TaMo3Ge7Si in Pm, V_Ge^{0} defect (next to 5 Ge and 5 Mo), 24-atom cell by r2SCAN+SOC => N(E) within ~0.4 eV of E_F 0.441 states/eV per atom
LaCuIn in P31m, Zn substituting for In, 1 in 9 by hybrid DFT (HSE06) => N(E) within ~0.4 eV of E_F 0.541 states/eV per atom
AuIn2 in Fm-3m, Mn substituting for In, 1 in 16 by DFT (r2SCAN) => N(E) within ~0.4 eV of E_F 0.323 states/eV per atom, DOS spin polarization near E_F -2.58 %, net spin magnetic moment per cell 4.491 Bohr magnetons, largest on-site spin moment 4.479 Bohr magnetons
Ti2MoGa2 in P4/mbm, Zn_Ga defect, 1 in 12 by hybrid DFT (HSE06) => N(E) within ~0.4 eV of E_F 0.513 states/eV per atom